* bare amorphous Al2O3, one impact of a neutral 25 eV Ar atom, incident along the normal, aimed at a point 0.1 Å from the highest Al atom, on a line that passes 0.10 Å from Al 0.5 Å below the top and 1.69 Å from O at the top, slab at 0 K: r2SCAN molecular dynamics (remark: not checked against measurements; one trajectory, not a mean; a learned potential made the glass) kinetic energy retained by the reflected argon 1.33 eV, retained energy fraction of reflected Ar 5.3 %, exit angle of the scattered Ar from the surface normal 54 degrees, angle between the incoming and outgoing velocity vectors of the reflected argon 126 degrees
* Cl-covered GaN(0001), θ = 0.75 per top Ga atom, one impact of a neutral 15 eV Ar atom, incident along the normal, aimed at a point 0.1 Å from the middle of the widest gap between the top atoms, on a line that passes 0.89 Å from Ga 0.1 Å below the top and 0.96 Å from N 0.7 Å below the top, slab at 0 K: r2SCAN molecular dynamics (remark: not checked against measurements; one trajectory, not a mean) kinetic energy retained by the reflected argon 2.46 eV, retained energy fraction of reflected Ar 16.4 %, exit angle of the scattered Ar from the surface normal 6 degrees, angle between the incoming and outgoing velocity vectors of the reflected argon 174 degrees
* β-Si3N4(0001), bare and reconstructed, one impact of a neutral 15 eV Ar atom, incident along the normal, aimed at a point 0.1 Å from the highest atom, which is N, on a line that passes 0.10 Å from N at the top and 1.47 Å from Si 0.6 Å below the top, slab at 0 K: r2SCAN molecular dynamics (remark: not checked against measurements; one trajectory, not a mean) kinetic energy retained by the reflected argon 4.51 eV, retained energy fraction of reflected Ar 30.1 %, exit angle of the scattered Ar from the surface normal 28 degrees, angle between the incoming and outgoing velocity vectors of the reflected argon 152 degrees
* rearranged form of amorphous SiO2 with F, one impact of a neutral 50 eV Ar atom, incident at 30° from the normal, on a line that passes 1.22 Å from F at the top and 0.88 Å from O 3.1 Å below the top, slab at 0 K: r2SCAN molecular dynamics (remark: not checked against measurements; one trajectory, not a mean; a learned potential made the glass) kinetic energy retained by the reflected argon 4.41 eV, retained energy fraction of reflected Ar 8.8 %, exit angle of the scattered Ar from the surface normal 11 degrees, angle between the incoming and outgoing velocity vectors of the reflected argon 159 degrees
* WSe2 monolayer, one impact of a neutral 25 eV Ar atom, incident along the normal, on a line that passes 0.51 Å from Se at the top and 1.48 Å from W 1.7 Å below the top, slab at 0 K: r2SCAN molecular dynamics (remark: not checked against measurements; one trajectory, not a mean) kinetic energy retained by the reflected argon 6.98 eV, retained energy fraction of reflected Ar 27.9 %, exit angle of the scattered Ar from the surface normal 31 degrees, angle between the incoming and outgoing velocity vectors of the reflected argon 149 degrees